First-principles data

r2SCAN gives La5RuGe2 (Pbam) a mean Bader charge (La) of 1.14 e, a mean Bader charge (Ru) of -1.91 e and a mean Bader charge (Ge) of -1.89 e. r2SCAN gives InHf2(PO4)3 (R-3c) a mean Bader charge (In) of 0.91 e, a mean Bader charge (Hf) of 2.86 e, a mean Bader charge (P) of 3.92 e and a mean Bader charge (O) of -1.53 e. r2SCAN gives Y2Au4ZnIn (P4/mmm) a plasma frequency of 6.07 eV, a rms Fermi velocity of 8.06 ×10⁵ m/s, a resistivity times mean free path of 11.5 ×10⁻¹⁶ Ω m², a lowest plasma frequency of 6.01 eV, a highest plasma frequency of 6.21 eV and a resistivity times mean free path along best axis of 11.1 ×10⁻¹⁶ Ω m². r2SCAN+rVV10 gives Ag2AuSnTe4 (I-42m) a states at Fermi level with spin-orbit coupling of 0.46 per eV per atom. r2SCAN predicts that La3SbO7 (P-1) has a volume of 15.3 Å³ per atom. r2SCAN predicts that Ba4Hg3In (I4/mmm) has an electrons per atom (filled shells, In 5p) of 3.2 and a band centre from the Fermi level (filled shells, In 5p) of -0.83 eV. r2SCAN predicts that Zr2Cu2In (Cmmm) has a log moment slope with log volume of 1.17 and a hydrostatic bulk modulus of 110 GPa. r2SCAN predicts that Ta3V8W (P3m1) has an interband ε2 (3 eV) of 20 and an interband ε2 (5 eV) of 18. r2SCAN gives YAl3O6 (C2/c) a hole mass (at 37° from c) of 1.6 m_e, a hole mass (along b) of 5.2 m_e and a hole mass (at 37° from the normal to the bc plane) of 6.9 m_e. r2SCAN predicts that La2TiAu3Ge4 (P-4m2) has a density of 9.54 g/cm³. r2SCAN+rVV10 predicts that C16H20AuN4NaO4S6 (P-1) has a mean Bader charge (Na) of 0.89 e, a mean Bader charge (Au) of 0.41 e, a mean Bader charge (C) of 0.21 e, a mean Bader charge (O) of -1.18 e, a mean Bader charge (N) of -1.37 e and a mean Bader charge (H) of 0.15 e. r2SCAN predicts that LaWFe11 (Imm2) has a computed band gap of 0.00 eV.